Crystal; Symmetry; Functional; Result
cubic CsTlF3; Fm-3m; r²SCAN shifted to the HSE06 gap; "direct-transition absorption onset at α = 10 × 10⁴ cm⁻¹ 3.90 eV; direct optical absorption coefficient α at λ = 589 nm 0.00 per μm; ideal PCE at 0.5 μm absorber thickness (direct transitions only) 0.1 %"
hexagonal InHf4N3; P63/mmc; r2SCAN; "Drude plasma energy ħΩ_p 2.87 eV; vF,rms 4.44 ×10⁵ m/s; electrical resistivity times electron MFP 28.3 ×10⁻¹⁶ Ω m²; lowest free-carrier plasma energy 2.86 eV; maximum plasma energy ħω_p 2.87 eV; resistivity–mean free path product along the best axis 28.0 ×10⁻¹⁶ Ω m²"
rhombohedral BaSc2O(BO3)2; R32; r2SCAN; "electron effective mass in the ab plane 0.62 m_0; conduction-band effective mass along c 0.75 m_0"
monoclinic BaU2B2O10; C2/m; r2SCAN; "average QTAIM atomic volume of Ba 25.9 Å3; average QTAIM atomic volume of U 14.5 Å3; average QTAIM atomic volume of B 1.7 Å3; average QTAIM atomic volume of O 17.5 Å3"